Relaxed structures from a DFT study of the Si adatom on Si-terminated C11b MoSi2(112)

They can include metastable forms and reference structures, such as a clean host or a free molecule. Learned potentials proposed many of the starting structures, and made any amorphous part.

A slab (Mo56Si141), relaxed in r2SCAN with the first 84 atoms held:
197
Lattice="18.0694 4.528 0 -9.0347 13.584 0 0 0 24" pbc="T T F"
Si -1.136 2.264 6.5
Si 3.382 2.264 6.5
Si 7.899 2.264 6.5
Si -1.136 6.792 6.5
Si 3.382 6.792 6.5
Si 7.899 6.792 6.5
Si 12.417 6.792 6.5
Si -5.653 11.32 6.5
Si -1.136 11.32 6.5
Si 3.382 11.32 6.5
Si 7.899 11.32 6.5
Si 12.417 11.32 6.5
Si 3.382 15.848 6.5
Si 7.899 15.848 6.5
Si -2.29 4.528 7.168
Si 2.228 4.528 7.168
Si 6.745 4.528 7.168
Si 11.262 4.528 7.168
Si 15.78 4.528 7.168
Si -2.29 9.056 7.168
Si 2.228 9.056 7.168
Si 6.745 9.056 7.168
Si 11.262 9.056 7.168
Si -6.807 13.584 7.168
Si -2.29 13.584 7.168
Si 2.228 13.584 7.168
Si 6.745 13.584 7.168
Si 11.262 13.584 7.168
Mo 1.113 2.264 7.814
Mo 5.631 2.264 7.814
Mo -3.404 6.792 7.814
Mo 1.113 6.792 7.814
Mo 5.631 6.792 7.814
Mo 10.148 6.792 7.814
Mo 14.666 6.792 7.814
Mo -3.404 11.32 7.814
Mo 1.113 11.32 7.814
Mo 5.631 11.32 7.814
Mo 10.148 11.32 7.814
Mo 1.113 15.848 7.814
Mo 5.631 15.848 7.814
Mo 10.148 15.848 7.814
Si -0.001 0 8.459
Si -0.001 4.528 8.459
Si 4.517 4.528 8.459
Si 9.034 4.528 8.459
Si 13.551 4.528 8.459
Si -4.518 9.056 8.459
Si -0.001 9.056 8.459
Si 4.517 9.056 8.459
Si 9.034 9.056 8.459
Si 13.551 9.056 8.459
Si -4.518 13.584 8.459
Si -0.001 13.584 8.459
Si 4.517 13.584 8.459
Si 9.034 13.584 8.459
Si -1.155 2.264 9.128
Si 3.362 2.264 9.128
Si 7.88 2.264 9.128
Si -1.155 6.792 9.128
Si 3.362 6.792 9.128
Si 7.88 6.792 9.128
Si 12.397 6.792 9.128
Si -5.672 11.32 9.128
Si -1.155 11.32 9.128
Si 3.362 11.32 9.128
Si 7.88 11.32 9.128
Si 12.397 11.32 9.128
Si 3.362 15.848 9.128
Si 7.88 15.848 9.128
Mo -2.269 4.528 9.773
Mo 2.248 4.528 9.773
Mo 6.765 4.528 9.773
Mo 11.283 4.528 9.773
Mo 15.8 4.528 9.773
Mo -2.269 9.056 9.773
Mo 2.248 9.056 9.773
Mo 6.765 9.056 9.773
Mo 11.283 9.056 9.773
Mo -6.787 13.584 9.773
Mo -2.269 13.584 9.773
Mo 2.248 13.584 9.773
Mo 6.765 13.584 9.773
Mo 11.283 13.584 9.773
Si 1.122 2.258 10.42
Si 5.633 2.262 10.421
Si -3.397 6.788 10.415
Si 1.118 6.79 10.415
Si 5.635 6.788 10.414
Si 10.153 6.789 10.415
Si 14.671 6.787 10.414
Si -3.398 11.313 10.418
Si 1.118 11.316 10.416
Si 5.635 11.318 10.415
Si 10.153 11.319 10.412
Si 1.116 15.844 10.417
Si 5.633 15.845 10.412
Si 10.152 15.849 10.408
Si -0.023 4.526 11.091
Si 4.493 4.532 11.089
Si 9.007 4.528 11.093
Si 13.527 4.528 11.094
Si 18.054 4.528 11.099
Si -4.543 9.055 11.089
Si -0.022 9.054 11.089
Si 4.494 9.058 11.088
Si 9.012 9.058 11.089
Si 13.53 9.054 11.091
Si -4.558 13.57 11.065
Si -0.026 13.583 11.095
Si 4.493 13.585 11.092
Si 9.011 13.584 11.088
Mo -1.139 2.267 11.731
Mo 7.887 2.267 11.743
Mo -1.139 6.792 11.732
Mo 3.374 6.801 11.727
Mo 7.894 6.8 11.735
Mo 12.408 6.795 11.738
Mo -5.667 11.308 11.731
Mo -1.142 11.317 11.734
Mo 3.374 11.325 11.737
Mo 7.894 11.325 11.734
Mo 12.411 11.317 11.736
Mo 7.887 15.846 11.727
Mo 3.371 15.85 11.739
Mo 3.37 2.255 11.786
Si -2.287 4.516 12.313
Si 2.221 4.517 12.315
Si 6.741 4.519 12.321
Si 11.259 4.519 12.313
Si 15.776 4.518 12.311
Si -2.292 9.041 12.314
Si 2.224 9.047 12.314
Si 6.744 9.052 12.314
Si 11.263 9.052 12.314
Si -2.303 13.552 12.3
Si 2.221 13.571 12.316
Si 6.743 13.575 12.314
Si 11.26 13.58 12.312
Si -6.807 13.591 12.391
Si 10.138 15.844 13.135
Si 1.114 2.256 13.217
Si 5.623 2.298 13.172
Si -3.384 6.807 13.196
Si 1.131 6.817 13.192
Si 5.647 6.827 13.179
Si 10.163 6.813 13.183
Si 14.691 6.808 13.2
Si -3.397 11.336 13.192
Si 1.124 11.339 13.201
Si 5.646 11.345 13.192
Si 10.165 11.327 13.182
Si 1.127 15.868 13.188
Si 5.646 15.869 13.192
Mo -0.049 4.535 13.642
Mo 13.499 4.535 13.647
Mo 18.007 4.515 13.631
Mo 4.473 4.564 13.625
Mo -4.576 9.049 13.644
Mo -0.052 9.053 13.638
Mo 4.464 9.066 13.64
Mo 8.986 9.069 13.644
Mo 13.501 9.059 13.645
Mo -4.563 13.561 13.634
Mo -0.059 13.585 13.649
Mo 4.462 13.589 13.643
Mo 8.988 13.591 13.647
Mo 8.979 4.539 13.651
Si -1.107 2.318 14.313
Si 7.93 2.356 14.324
Si 12.425 6.848 14.312
Si -1.125 6.853 14.312
Si 3.402 6.872 14.304
Si 7.919 6.878 14.315
Si -5.665 11.3 14.293
Si 12.413 11.335 14.31
Si -1.129 11.387 14.314
Si 3.395 11.389 14.317
Si 7.91 11.39 14.315
Si 3.396 15.915 14.319
Si 7.913 15.909 14.313
Si 3.392 2.405 14.392
Si 15.724 4.788 14.745
Si 2.156 4.857 14.744
Si 2.141 13.885 14.749
Si -2.4 13.995 14.705
Si -2.357 4.798 14.753
Si 11.181 4.799 14.754
Si 6.647 4.89 14.759
Si 11.191 9.213 14.768
Si -2.364 9.351 14.753
Si 2.144 9.356 14.75
Si 6.66 9.36 14.755
Si 11.199 13.544 14.766
Si 6.661 13.877 14.753
Si -6.912 13.299 14.909
Si 3.684 0.923 16.137

A slab (Mo56Si141), relaxed in r2SCAN with the first 84 atoms held:
197
Lattice="18.0694 4.528 0 -9.0347 13.584 0 0 0 24" pbc="T T F"
Si -1.136 2.264 6.5
Si 3.382 2.264 6.5
Si 7.899 2.264 6.5
Si -1.136 6.792 6.5
Si 3.382 6.792 6.5
Si 7.899 6.792 6.5
Si 12.417 6.792 6.5
Si -5.653 11.32 6.5
Si -1.136 11.32 6.5
Si 3.382 11.32 6.5
Si 7.899 11.32 6.5
Si 12.417 11.32 6.5
Si 3.382 15.848 6.5
Si 7.899 15.848 6.5
Si -2.29 4.528 7.168
Si 2.228 4.528 7.168
Si 6.745 4.528 7.168
Si 11.262 4.528 7.168
Si 15.78 4.528 7.168
Si -2.29 9.056 7.168
Si 2.228 9.056 7.168
Si 6.745 9.056 7.168
Si 11.262 9.056 7.168
Si -6.807 13.584 7.168
Si -2.29 13.584 7.168
Si 2.228 13.584 7.168
Si 6.745 13.584 7.168
Si 11.262 13.584 7.168
Mo 1.113 2.264 7.814
Mo 5.631 2.264 7.814
Mo -3.404 6.792 7.814
Mo 1.113 6.792 7.814
Mo 5.631 6.792 7.814
Mo 10.148 6.792 7.814
Mo 14.666 6.792 7.814
Mo -3.404 11.32 7.814
Mo 1.113 11.32 7.814
Mo 5.631 11.32 7.814
Mo 10.148 11.32 7.814
Mo 1.113 15.848 7.814
Mo 5.631 15.848 7.814
Mo 10.148 15.848 7.814
Si -0.001 0 8.459
Si -0.001 4.528 8.459
Si 4.517 4.528 8.459
Si 9.034 4.528 8.459
Si 13.551 4.528 8.459
Si -4.518 9.056 8.459
Si -0.001 9.056 8.459
Si 4.517 9.056 8.459
Si 9.034 9.056 8.459
Si 13.551 9.056 8.459
Si -4.518 13.584 8.459
Si -0.001 13.584 8.459
Si 4.517 13.584 8.459
Si 9.034 13.584 8.459
Si -1.155 2.264 9.128
Si 3.362 2.264 9.128
Si 7.88 2.264 9.128
Si -1.155 6.792 9.128
Si 3.362 6.792 9.128
Si 7.88 6.792 9.128
Si 12.397 6.792 9.128
Si -5.672 11.32 9.128
Si -1.155 11.32 9.128
Si 3.362 11.32 9.128
Si 7.88 11.32 9.128
Si 12.397 11.32 9.128
Si 3.362 15.848 9.128
Si 7.88 15.848 9.128
Mo -2.269 4.528 9.773
Mo 2.248 4.528 9.773
Mo 6.765 4.528 9.773
Mo 11.283 4.528 9.773
Mo 15.8 4.528 9.773
Mo -2.269 9.056 9.773
Mo 2.248 9.056 9.773
Mo 6.765 9.056 9.773
Mo 11.283 9.056 9.773
Mo -6.787 13.584 9.773
Mo -2.269 13.584 9.773
Mo 2.248 13.584 9.773
Mo 6.765 13.584 9.773
Mo 11.283 13.584 9.773
Si 1.123 2.268 10.421
Si 5.633 2.257 10.423
Si -3.4 6.788 10.411
Si 1.118 6.789 10.408
Si 5.635 6.79 10.418
Si 10.151 6.788 10.414
Si 14.669 6.789 10.412
Si -3.398 11.318 10.415
Si 1.119 11.316 10.415
Si 5.635 11.315 10.416
Si 10.152 11.319 10.414
Si 1.118 15.842 10.416
Si 5.636 15.844 10.416
Si 10.152 15.848 10.414
Si -0.015 4.53 11.094
Si 4.475 4.537 11.07
Si 9.01 4.525 11.092
Si 13.53 4.528 11.092
Si 18.047 4.53 11.093
Si -4.542 9.054 11.088
Si -0.022 9.055 11.087
Si 4.493 9.054 11.09
Si 9.01 9.056 11.09
Si 13.526 9.056 11.092
Si -4.542 13.582 11.093
Si -0.024 13.579 11.091
Si 4.494 13.584 11.092
Si 9.011 13.583 11.09
Mo -1.141 2.267 11.735
Mo 7.891 2.26 11.734
Mo -1.145 6.8 11.719
Mo 3.368 6.8 11.732
Mo 7.892 6.793 11.737
Mo 12.408 6.792 11.74
Mo -5.661 11.31 11.731
Mo -1.138 11.316 11.732
Mo 3.377 11.322 11.734
Mo 7.892 11.323 11.736
Mo 12.407 11.318 11.737
Mo 3.375 15.85 11.739
Mo 7.894 15.851 11.734
Mo 3.367 2.269 11.787
Si -2.293 4.525 12.309
Si 6.732 4.503 12.294
Si 11.259 4.513 12.312
Si 15.783 4.514 12.314
Si -2.29 9.04 12.31
Si 6.74 9.043 12.316
Si 2.225 9.053 12.313
Si 11.26 9.05 12.313
Si -6.811 13.6 12.319
Si -2.293 13.569 12.318
Si 2.224 13.571 12.314
Si 6.743 13.573 12.318
Si 11.261 13.587 12.313
Si 2.229 4.53 12.392
Si 1.102 6.81 13.147
Si 1.108 2.284 13.2
Si 5.641 2.268 13.201
Si -3.381 6.803 13.198
Si 5.634 6.805 13.191
Si 10.157 6.806 13.189
Si 14.683 6.816 13.18
Si -3.38 11.321 13.19
Si 1.13 11.336 13.201
Si 5.641 11.34 13.193
Si 10.163 11.327 13.183
Si 10.166 15.84 13.181
Si 1.123 15.86 13.201
Si 5.647 15.868 13.198
Mo 4.479 4.534 13.646
Mo 8.98 4.526 13.648
Mo 13.501 4.535 13.646
Mo 18.024 4.532 13.648
Mo -0.069 4.561 13.618
Mo -4.57 9.045 13.642
Mo -0.048 9.054 13.641
Mo 4.46 9.055 13.641
Mo 8.986 9.063 13.644
Mo 13.497 9.059 13.649
Mo -4.562 13.546 13.631
Mo -0.053 13.576 13.643
Mo 4.464 13.585 13.643
Mo 8.986 13.59 13.646
Si -1.098 2.349 14.32
Si 7.894 2.314 14.311
Si 3.388 6.829 14.301
Si 12.423 6.846 14.316
Si -1.132 6.855 14.302
Si 7.904 6.869 14.317
Si -5.645 11.269 14.303
Si 12.415 11.333 14.312
Si -1.132 11.373 14.312
Si 3.386 11.38 14.313
Si 7.91 11.387 14.315
Si 3.393 15.908 14.317
Si 7.915 15.916 14.316
Si 3.397 2.143 14.387
Si -2.345 4.781 14.747
Si 6.672 4.819 14.708
Si 11.185 4.791 14.747
Si 15.702 4.856 14.745
Si 11.186 9.202 14.767
Si -2.356 9.304 14.754
Si 2.155 9.318 14.752
Si 6.654 9.358 14.753
Si -6.872 13.323 14.759
Si 11.194 13.525 14.772
Si -2.366 13.828 14.768
Si 2.15 13.856 14.753
Si 6.661 13.891 14.758
Si 2.091 4.876 14.903
Si 3.606 3.633 16.133

A slab (Mo56Si141), relaxed in r2SCAN with the first 84 atoms held:
197
Lattice="18.0694 4.528 0 -9.0347 13.584 0 0 0 24" pbc="T T F"
Si -1.136 2.264 6.5
Si 3.382 2.264 6.5
Si 7.899 2.264 6.5
Si -1.136 6.792 6.5
Si 3.382 6.792 6.5
Si 7.899 6.792 6.5
Si 12.417 6.792 6.5
Si -5.653 11.32 6.5
Si -1.136 11.32 6.5
Si 3.382 11.32 6.5
Si 7.899 11.32 6.5
Si 12.417 11.32 6.5
Si 3.382 15.848 6.5
Si 7.899 15.848 6.5
Si -2.29 4.528 7.168
Si 2.228 4.528 7.168
Si 6.745 4.528 7.168
Si 11.262 4.528 7.168
Si 15.78 4.528 7.168
Si -2.29 9.056 7.168
Si 2.228 9.056 7.168
Si 6.745 9.056 7.168
Si 11.262 9.056 7.168
Si -6.807 13.584 7.168
Si -2.29 13.584 7.168
Si 2.228 13.584 7.168
Si 6.745 13.584 7.168
Si 11.262 13.584 7.168
Mo 1.113 2.264 7.814
Mo 5.631 2.264 7.814
Mo -3.404 6.792 7.814
Mo 1.113 6.792 7.814
Mo 5.631 6.792 7.814
Mo 10.148 6.792 7.814
Mo 14.666 6.792 7.814
Mo -3.404 11.32 7.814
Mo 1.113 11.32 7.814
Mo 5.631 11.32 7.814
Mo 10.148 11.32 7.814
Mo 1.113 15.848 7.814
Mo 5.631 15.848 7.814
Mo 10.148 15.848 7.814
Si -0.001 0 8.459
Si -0.001 4.528 8.459
Si 4.517 4.528 8.459
Si 9.034 4.528 8.459
Si 13.551 4.528 8.459
Si -4.518 9.056 8.459
Si -0.001 9.056 8.459
Si 4.517 9.056 8.459
Si 9.034 9.056 8.459
Si 13.551 9.056 8.459
Si -4.518 13.584 8.459
Si -0.001 13.584 8.459
Si 4.517 13.584 8.459
Si 9.034 13.584 8.459
Si -1.155 2.264 9.128
Si 3.362 2.264 9.128
Si 7.88 2.264 9.128
Si -1.155 6.792 9.128
Si 3.362 6.792 9.128
Si 7.88 6.792 9.128
Si 12.397 6.792 9.128
Si -5.672 11.32 9.128
Si -1.155 11.32 9.128
Si 3.362 11.32 9.128
Si 7.88 11.32 9.128
Si 12.397 11.32 9.128
Si 3.362 15.848 9.128
Si 7.88 15.848 9.128
Mo -2.269 4.528 9.773
Mo 2.248 4.528 9.773
Mo 6.765 4.528 9.773
Mo 11.283 4.528 9.773
Mo 15.8 4.528 9.773
Mo -2.269 9.056 9.773
Mo 2.248 9.056 9.773
Mo 6.765 9.056 9.773
Mo 11.283 9.056 9.773
Mo -6.787 13.584 9.773
Mo -2.269 13.584 9.773
Mo 2.248 13.584 9.773
Mo 6.765 13.584 9.773
Mo 11.283 13.584 9.773
Si 1.116 2.267 10.404
Si 5.632 2.268 10.388
Si -3.398 6.795 10.414
Si 1.118 6.801 10.415
Si 5.635 6.79 10.41
Si 10.153 6.793 10.416
Si 14.665 6.795 10.409
Si -3.398 11.324 10.413
Si 1.118 11.326 10.416
Si 5.634 11.321 10.413
Si 10.154 11.323 10.415
Si 10.155 15.849 10.415
Si 1.119 15.852 10.416
Si 5.634 15.851 10.413
Si -0.023 4.53 11.089
Si 4.498 4.539 11.084
Si 9.008 4.528 11.087
Si 13.525 4.528 11.092
Si 18.046 4.524 11.092
Si -4.539 9.056 11.088
Si -0.023 9.057 11.09
Si 4.495 9.059 11.09
Si 9.01 9.056 11.093
Si 13.528 9.058 11.09
Si -4.54 13.578 11.089
Si -0.026 13.585 11.097
Si 4.492 13.585 11.092
Si 9.01 13.585 11.092
Mo -1.14 2.261 11.733
Mo 7.883 2.263 11.737
Mo -1.141 6.788 11.734
Mo 3.369 6.802 11.727
Mo 7.887 6.799 11.747
Mo 12.409 6.792 11.735
Mo -5.659 11.314 11.732
Mo -1.141 11.317 11.736
Mo 3.375 11.318 11.735
Mo 7.892 11.324 11.741
Mo 12.412 11.32 11.733
Mo 3.372 15.845 11.735
Mo 7.894 15.848 11.739
Mo 3.373 2.254 11.775
Si -2.293 4.537 12.314
Si 6.752 4.514 12.341
Si 11.255 4.54 12.324
Si 15.775 4.538 12.314
Si 2.234 4.564 12.308
Si 6.742 9.048 12.316
Si -2.289 9.063 12.314
Si 2.225 9.07 12.316
Si 11.262 9.072 12.315
Si -6.803 13.592 12.327
Si -2.292 13.593 12.326
Si 2.219 13.597 12.319
Si 6.742 13.585 12.316
Si 11.263 13.594 12.315
Si 5.642 2.249 13.049
Si 1.092 2.226 13.127
Si -3.387 6.771 13.193
Si 1.131 6.768 13.198
Si 5.641 6.795 13.176
Si 10.168 6.773 13.19
Si 14.679 6.776 13.195
Si -3.384 11.287 13.183
Si 1.129 11.307 13.194
Si 5.643 11.321 13.183
Si 10.167 11.307 13.19
Si 1.127 15.83 13.193
Si 5.641 15.837 13.187
Si 10.166 15.827 13.193
Mo -0.057 4.517 13.639
Mo 4.479 4.528 13.596
Mo 8.984 4.529 13.631
Mo 13.496 4.526 13.648
Mo -0.052 9.048 13.64
Mo 4.468 9.048 13.644
Mo -4.568 9.05 13.64
Mo 8.98 9.069 13.649
Mo 13.502 9.057 13.642
Mo -4.57 13.549 13.633
Mo 4.464 13.577 13.647
Mo 8.98 13.585 13.647
Mo 18.015 4.523 13.652
Mo -0.069 13.595 13.655
Si -1.132 2.205 14.308
Si 7.879 2.278 14.323
Si -1.118 6.721 14.314
Si 3.409 6.707 14.322
Si 12.426 6.725 14.316
Si 7.929 6.855 14.316
Si -5.635 11.244 14.31
Si -1.1 11.227 14.317
Si 3.385 11.253 14.316
Si 7.898 11.343 14.317
Si 12.423 11.254 14.312
Si 3.39 15.78 14.314
Si 7.898 15.813 14.316
Si 3.535 2.196 14.485
Si 2.14 4.106 14.694
Si 11.156 4.205 14.772
Si -2.371 4.261 14.757
Si 15.696 4.322 14.763
Si 6.693 4.882 14.819
Si 2.144 8.729 14.75
Si -2.37 8.752 14.752
Si 11.186 8.754 14.755
Si 6.666 9.241 14.764
Si -2.378 13.176 14.761
Si -6.884 13.257 14.763
Si 2.129 13.293 14.762
Si 11.191 13.293 14.76
Si 6.671 13.556 14.775
Si 5.677 2.814 15.548
